DFT results

intermediate of the gas-phase ligand exchange Cu(P(CH3)3)(acac) + AlH3 → CuH(P(CH3)3) + AlH2(acac), singlet, with both the old and the new bonds; acac: acetylacetonate | ωB97M-V//ωB97X-D3(BJ) (remark: not checked against measurements) | H_rel (298 K, separated reactants as zero) -163.5 kJ mol⁻¹
gas-phase adduct of TaCl5 with CH3OH preceding protonolysis to Ta(CH3O)Cl4 and HCl, singlet | PBE0-D3(BJ)//ωB97X-D3(BJ) (remark: not checked against measurements) | H_rel (298 K, separated reactants as zero) -81.4 kJ mol⁻¹
reactant complex of the gas-phase reaction Mo(cyclo[CH2CHCHCHCHCHCH])(CO)2 + SiH3NHSiH3 → MoH(cyclo[CH2CHCHCHCHCHCH])(N(SiH3)2)(CO)2, singlet; second reactant: a molecular model of an imide bridge; surface modeled: silicon nitride | PBE0-D3(BJ)//ωB97X-D3(BJ) (remark: not checked against measurements) | H_rel (298 K, separated reactants as zero) -114.2 kJ mol⁻¹
the reactant complex of the gas-phase oxidative addition Ru(CO)4 + SiH2Cl2 → RuH(SiHCl2)(CO)4, singlet | r²SCAN-D4//ωB97X-D3(BJ) (remark: not checked against measurements) | H_rel (298 K, separated reactants as zero) -28.2 kJ mol⁻¹
pre-reaction complex in the gas-phase reaction of Al(CH3)3 with Si(OH)(CH3)(OSiH3)2 to give Al(OSi(CH3)(OSiH3)2)(CH3)2 and CH4, singlet; second reactant: a molecular model of a silanol beside a methyl; surface modeled: a low-k organosilicate | r²SCAN-D4//ωB97X-D3(BJ) (remark: not checked against measurements) | H_rel (298 K, separated reactants as zero) -77.9 kJ mol⁻¹
the reactant complex of the gas-phase reaction Ru(tmm)(CO)2 + Si(OH)(NH2)3 → RuH(OSi(NH2)3)(tmm)(CO)2, singlet; second reactant: a molecular model of a silanol on nitride; surface modeled: silicon nitride; tmm: trimethylenemethane | PBE0-D3(BJ)//ωB97X-D3(BJ) (remark: not checked against measurements) | H_rel (298 K, separated reactants as zero) -130.4 kJ mol⁻¹
reactant complex of the gas-phase reaction Al(CH3CH(CH3)O)(CH3)2 + cyclo[NHSiH2NHSiH2] → Al(cyclo[NSiH2NHSiH2])(CH3)2 + CH3CH(CH3)OH, singlet; second reactant: a molecular model of a silazane ring of two Si; surface modeled: silicon nitride | PBE0-D3(BJ)//ωB97X-D3(BJ) (remark: not checked against measurements; a structure keeps a stray imaginary mode) | H_rel (298 K, separated reactants as zero) -94.2 kJ mol⁻¹
RhCl(CO)···N2H4 precursor complex on the gas-phase oxidative-addition pathway to Rh(NH2)2Cl(CO), triplet | ωB97M-V//ωB97X-D3(BJ) (remark: not checked against measurements) | H_rel (298 K, separated reactants as zero) -96.0 kJ mol⁻¹
the reactant complex of the gas-phase reaction HfCpCl3 + SiH3OH → Hf(OSiH3)CpCl2 + HCl, singlet; second reactant: a molecular model of a lone silanol, in its smallest model; surface modeled: silica | PW6B95-D3(BJ)//ωB97X-D3(BJ) (remark: not checked against measurements) | H_rel (298 K, separated reactants as zero) -46.4 kJ mol⁻¹
pre-reactive complex in the gas-phase insertion reaction of MoCl4 with SiCl2 to give Mo(SiCl3)Cl3, triplet | PW6B95-D3(BJ)//ωB97X-D3(BJ) (remark: not checked against measurements) | H_rel (298 K, separated reactants as zero) -40.2 kJ mol⁻¹
reactant complex of the gas-phase reaction Mo(MeCp)(CO)2(NO) + Si(NH2)4 → Mo(NH2)(CO)2(NO) + Si(NH2)3(cyclo[C(CH3)CHCHCHCH]), singlet; second reactant: a molecular model of an amino group; surface modeled: silicon nitride | ωB97M-V//ωB97X-D3(BJ) (remark: not checked against measurements) | H_rel (298 K, separated reactants as zero) -23.6 kJ mol⁻¹
the reactant complex of the gas-phase reaction CoCp(CO) + cyclo[NHSiH2NHSiH2] → CoH(cyclo[NSiH2NHSiH2])Cp(CO), triplet; second reactant: a molecular model of a silazane ring of two Si; surface modeled: silicon nitride | PBE0-D3(BJ)//ωB97X-D3(BJ) (remark: not checked against measurements; a structure keeps a stray imaginary mode) | H_rel (298 K, separated reactants as zero) -47.3 kJ mol⁻¹